First-principles data

At the r2SCAN level, LaRu2RhB2 (Cmmm) shows a bulk modulus B of 218 GPa.

At the r2SCAN level, MgRu2O6 (P42/mnm) shows a magnetization M of 0.0 μB per atom.

According to r²SCAN+U, O6Ta2Ti (P4_2/mnm) has a calculated Eg^dir of 0.43 eV.

At the r²SCAN+U level, MnO4Rh (I4_1md) shows a density ρ of 6.23 g cm⁻³ and a Fermi-level density of states of 0.116 per eV per atom.

According to r2SCAN, Hg2KMo2NbSe4Te2 (Cm) has a magnetization M of 0.0 μB per atom.

According to r2SCAN, the (131) surface of IrO3Sr (Cmcm) has a surface energy per unit area of 1.4 J m-2.

At the r²SCAN+rVV10 level, the (110) surface of AlKO2 (Pna2_1) shows an ionisation energy of 3.4 eV.

At the r2SCAN level, Al6BeCa3O13 (R3m) shows a density ρ of 2.70 g cm⁻³, a formation energy ΔEcp relative to the most competing phases of 135 meV atom⁻¹ and a cohesion energy of 6.14 eV per atom.